PBEsol predicts that LaIrNi<sub>2</sub> [R3m, No. 160] has a B<sub>0</sub> of 111 GPa.
PET-OMat-S (machine-learned potential) gives SrSc<sub>4</sub>Zn<sub>5</sub> [P4/mmm, No. 123] a B<sub>0</sub> of 60 GPa.
PET-OMAD-S (machine-learned potential) predicts that BaSrZn2Sn2 [P-3m1] has a B<sub>0</sub> of 38 GPa.
PET-MAD-S 1.6 (machine-learned potential) gives Al5NAs4 [Cm] a B<sub>0</sub> of 81 GPa.
MACE-MPA-0 (machine-learned potential) gives Ir<sub>3</sub>Cu<sub>2</sub> [R-3m, No. 166] a B<sub>0</sub> of 271 GPa.
SevenNet-0 (machine-learned potential) gives LiCu<sub>2</sub>TaSe<sub>4</sub> [P-42m, No. 111] a B<sub>0</sub> of 18 GPa.
PET-MAD-S 1.6 (machine-learned potential) gives Pb<sub>3</sub>Sn<sub>2</sub>S<sub>3</sub>TeSe [Cm, No. 8] a B<sub>0</sub> of 32 GPa.
PET-OMAD-S+D3(BJ) (machine-learned potential) gives Ca2MgAsSb [Cmc21] a B<sub>0</sub> of 44 GPa.
PET-OMat-S (machine-learned potential) predicts that LuScNi<sub>2</sub>Ga<sub>4</sub> [Amm2, No. 38] has a B<sub>0</sub> of 100 GPa.
PBEsol gives Hf<sub>6</sub>C<sub>3</sub>O<sub>2</sub> [C2/m, No. 12] a B<sub>0</sub> of 212 GPa.
PBEsol gives ordered Mg<sub>2</sub>Si<sub>0.75</sub>Ge<sub>0.25</sub> [Pm-3m, No. 221] a B<sub>0</sub> of 56 GPa.
PET-OMat-S+D3(BJ) (machine-learned potential) predicts that Bi<sub>4</sub>Sb<sub>2</sub>Se<sub>4</sub>S<sub>2</sub>Te<sub>3</sub> [P-1, No. 2] has a B<sub>0</sub> of 35 GPa.
SevenNet-l3i5 (machine-learned potential) predicts that HfZrNi2GaSb [Fdd2] has a B<sub>0</sub> of 130 GPa.
PBEsol gives CsK<sub>5</sub>H<sub>4</sub>F<sub>2</sub> [C2/m, No. 12] a B<sub>0</sub> of 18 GPa.
PBEsol gives rhombohedral Zn2HgBeS4 [No. 160] a B<sub>0</sub> of 75 GPa.
r2SCAN gives Ba2Y2LiCuSe6 [Pm] a B<sub>0</sub> of 46 GPa.